Computed values

In2Al3P4Sb in Cm, neutral P interstitial, 30-atom cell
functional: r2SCAN
maximum host-atom displacement: 1.019 Å